First-principles data

1. PuBr2Cl5 [C2/m, monoclinic]: r2SCAN+rVV10 density of states effective mass for electrons 15 m₀, effective DOS Nc (T = 300 K) 1.4e+21 per cm³, energy separation to the next conduction band of the same spin 0.02 eV, mh* 3.9 m₀, hole density-of-states effective mass 10 m₀, effective density of states in the valence band at 300 K 8.2e+20 per cm³
2. LiHgInF6 [P42nm, tetragonal]: r²SCAN density of states effective mass for electrons 0.55 m₀, effective DOS Nc (T = 300 K) 1e+19 per cm³, energy separation between the two lowest conduction bands 1.24 eV, mh* 2.4 m₀, hole density-of-states effective mass 17 m₀, effective density of states in the valence band at 300 K 1.8e+21 per cm³
3. CsCdTiCl6 [C2, monoclinic]: r2SCAN+U+rVV10 density of states effective mass for electrons 19 m₀, effective DOS Nc (T = 300 K) 2e+21 per cm³, energy separation to the next conduction band of the same spin 0.08 eV, hole density-of-states effective mass 21 m₀, effective density of states in the valence band at 300 K 2.5e+21 per cm³, energy separation to the next valence band of the same spin 1.53 eV
4. KAuPuSe3 [Cmcm]: r2SCAN+rVV10 density of states effective mass for electrons 7.4 m₀, effective DOS Nc (T = 300 K) 5e+20 per cm³, energy separation to the next conduction band of the same spin 0.00 eV, mh* 1.9 m₀, hole density-of-states effective mass 3.0 m₀, effective density of states in the valence band at 300 K 1.3e+20 per cm³